{"compound": "gaseous HfS", "system": "name: hafnium monosulfide", "method": "ωB97X-D3(BJ)", "d(Hf–S) [Å]": 2.156}
{"compound": "gaseous Hf(SH)4⁻", "system": "doublet, anion of: tetrakis(sulfanyl)hafnium", "method": "ωB97X-D3(BJ)", "Hf–S interatomic distance (central atom to ligand) [Å]": 2.473, "narrowest S–Hf–S angle [°]": 109, "largest sulfur–hafnium–sulfur bond angle [°]": 111}